Computed values

formula; system; functional; remark; result
F/CoSi2(111) (fluorite, Si-terminated, 8.2 F atoms/nm², random deposition + anneal); mean (n = 2), as-cut d12 = 0.77 Å from top layer to next (Co) layer, surface cell A = 147 Å²; LAK + Boltzmann transport; the same calculation in r2SCAN missed its lab check on pure metals; "surface diffuseness 1 − p (0 = fully specular) 0.613; one surface's contribution to (ρ − ρ0)d in a thick film 11.68 μΩ cm nm"
(110) surface of fluorite PtAl2 with one Cl adatom per cell; surface unit cell of area 148 Å²; PBEsol + Boltzmann transport; the same calculation in r2SCAN missed its lab check on pure metals; "surface diffuseness 1 − p (0 = fully specular) 0.450; excess resistivity × film thickness per surface, thick-film limit, mean over current directions 6.53 μΩ cm nm; (ρ − ρ_bulk)·d per surface of a thick film, current parallel to [1-10] 5.52 μΩ cm nm; (ρ − ρ_bulk)·d per surface of a thick film, current parallel to [001] 7.54 μΩ cm nm; σ_diff per defect 13.7 Å²; resistivity-thickness product increment from surface defects, per unit areal density (1 nm⁻²), referenced to the clean surface 1.98 μΩ cm nm"
Pmmn Cu3Al(100) with one adsorbed F atom per cell; 92 Å² surface cell, with the a axis shorter than b; r2SCAN + Boltzmann transport; this method missed its lab check on pure metals; "surface diffuseness 1 − p (0 = fully specular) 0.247; excess resistivity × film thickness per surface, thick-film limit, mean over current directions 4.13 μΩ cm nm; (ρ − ρ_bulk)·d per surface of a thick film, current parallel to [001] 3.93 μΩ cm nm; (ρ − ρ_bulk)·d per surface of a thick film, current parallel to [010] 4.33 μΩ cm nm; σ_diff per defect 13.0 Å²; resistivity-thickness product increment from surface defects, per unit areal density (1 nm⁻²), referenced to the clean surface 2.18 μΩ cm nm"
CsCl-type IrAl with its (110) face coated by a thin layer of melt-quenched SiO2; 38 atoms/nm² layer, averaged over 2 samples, 101 Å² surface cell; LAK + Boltzmann transport; "the same calculation in r2SCAN missed its lab check on pure metals; a learned potential made the layer; a wider cell would probably scatter more"; "surface diffuseness 1 − p (0 = fully specular) 0.452; excess resistivity × film thickness per surface, thick-film limit, mean over current directions 22.06 μΩ cm nm; (ρ − ρ_bulk)·d per surface of a thick film, current parallel to [001] 15.91 μΩ cm nm; (ρ − ρ_bulk)·d per surface of a thick film, current parallel to [1-10] 28.40 μΩ cm nm"
fcc Ir(111) with a thin melt-quenched TaN overlayer; 45 atoms/nm² layer, averaged over 2 samples, 102 Å² surface cell; PBEsol + SOC + Boltzmann transport; "the same calculation in r2SCAN missed its lab check; a learned potential made the layer"; "surface diffuseness 1 − p (0 = fully specular) 0.760; one surface's contribution to (ρ − ρ0)d in a thick film 4.74 μΩ cm nm"
hcp-Ru(0001) slab with one H atom adsorbed per supercell; surface unit cell of area 101 Å²; LAK + Boltzmann transport; the same calculation in r2SCAN missed its lab check; "surface diffuseness 1 − p (0 = fully specular) 0.117; one surface's contribution to (ρ − ρ0)d in a thick film 0.84 μΩ cm nm; σ_diff per defect 8.2 Å²; resistivity-thickness product increment from surface defects, per unit areal density (1 nm⁻²), referenced to the clean surface 0.59 μΩ cm nm"
fcc Rh(100) with a thin melt-quenched Si3N4 overlayer; 48 atoms/nm² layer, averaged over 2 samples, 116 Å² surface cell; r2SCAN + Boltzmann transport; "this method missed its lab check; a learned potential made the layer"; "surface diffuseness 1 − p (0 = fully specular) 0.858; one surface's contribution to (ρ − ρ0)d in a thick film 5.71 μΩ cm nm"
uncoated, contaminant-free fcc Cu(322) with an atomically flat surface; 1×1 surface unit cell; LAK + Boltzmann transport; the same calculation in r2SCAN missed its lab check; "surface diffuseness 1 − p (0 = fully specular) 0.371; excess resistivity × film thickness per surface, thick-film limit, mean over current directions 4.37 μΩ cm nm; (ρ − ρ_bulk)·d per surface of a thick film, current parallel to [01-1] 3.34 μΩ cm nm; (ρ − ρ_bulk)·d per surface of a thick film, current parallel to [4-3-3] 5.40 μΩ cm nm; degree of diffuse electron scattering 1 - p without relaxation (0 when purely specular) 0.375; surface-scattering contribution to the resistivity–thickness product per surface, thick-film limit, for fully diffuse scattering (p = 0) 11.78 μΩ cm nm"